DFT results

AM05 predicts that tetragonal ordered Hg0.2Zn0.8S (space group #119) has a volume of 21 Å³/atom.
PBEsol gives monoclinic Se2SnTe2Zn2 (space group #3) a volume of 28 Å³/atom.
SCAN+rVV10 predicts that Al2Ga2Sb3As (space group P3m1) (remark: doubtful: the cell isn't fully relaxed) has a volume of 27 Å³/atom.
HSE06 predicts that tetragonal AgGaTa (space group #129) has a volume of 17 Å³/atom.